r²SCAN+rVV10 gives the band of the Si-O stretch of OH bonded to Ru and Si (mixed with the C-C stretch of CH2 bonded to two C; 2 modes per cell) at the reacting site after the step Ru(chd)(CO)3 → Ru(chd)(CO)2* + CO (chd = 1,3-cyclohexadiene) on OH-terminated α-cristobalite SiO2(101) with 4.9 single Si-OH groups per nm² (cell area 1.6 nm²) (remark: not checked against measurements; the product may have lower forms) an infrared intensity (per cell, field normal to the surface) of 120 km/mol.